Computed values

## Mn-doped Si (Fd-3m, 7.7×10²⁰ cm⁻³, 1.56 at.% substitutional Mn), periodic array of neutral dopants, at the undoped r2SCAN lattice, a competing form, site symmetry -43m
r²SCAN results
remark: not checked against measurements
energy relative to the preferred form with site symmetry -43m: 1.25 eV
mean nearest-neighbor distance of Mn: 2.290 Å
displacement of Mn from the lattice site: 0.00 Å